HfTiVS6 in P312 / r2SCAN+D3(BJ) / density 4.420 g/cm³ / mean distance to the nearest neighbour 2.412 Å / lattice constant a 5.960 Å / lattice constant c 5.735 Å / mean distance from the Ti site to its 6 nearest neighbours 2.423 Å